## In₇P₆As [P1], neutral As_P defect (site 1 of 6), 28-atom cell
HSE06 results
theoretical widest band gap in the vicinity of the Fermi level: 1.302 eV
theoretical E_LUMO − E_HOMO: 1.302 eV

## FrSbO₃ [P-1], neutral Va_Sb defect, 30-atom cell
RS-DDH results
theoretical widest band gap in the vicinity of the Fermi level: 3.109 eV
theoretical E_LUMO − E_HOMO: 3.109 eV
cell spin magnetic moment: 5 μB
largest local magnetic moment (spin contribution): 0.843 μB